According to r²SCAN+rVV10, Sc2CoSi2(100) [P4/mbm, no. 127] (d_slab = 12.2 Å) has an E_surf of 2.04 J m⁻².

According to DFT (r2SCAN), the (100) surface of RhAl8 [I4/mmm] (8.4 Å film) has an E_surf of 1.07 J m⁻².

At the r²SCAN+D4 level, the (100) surface of Cu3InSe4 [I-42m] (8.4 Å film) (remark: doubtful: it includes the strain energy of another functional's geometry) shows an E_surf of 0.87 J m⁻².

At the r²SCAN+D3(BJ) level, Ba3Au4(100) [Immm, no. 71] (d_slab = 10.9 Å) (remark: doubtful: it includes the strain energy of another functional's geometry) shows an E_surf of 0.84 J m⁻².

According to HISS+SOC, CaLa2Pt2(100) [P4/mbm, no. 127] (d_slab = 11.9 Å) (remark: doubtful: it includes the strain energy of another functional's geometry) has an E_surf of 0.93 J m⁻².

According to MACE-MPA-0 (machine-learned potential), the (101) surface of ZrTi4Co [P4/mmm] (11.4 Å film) has an E_surf of 1.87 J m⁻².

At the DFT-PBEsol level, the (100) surface of AgCuSn [I4/mmm] (6.2 Å film) shows an E_surf of 0.93 J m⁻².

According to HSEsol, TiV2Mo(110) [Fm-3m, no. 225] (d_slab = 6.5 Å) (remark: doubtful: it includes the strain energy of another functional's geometry) has an E_surf of 2.67 J m⁻².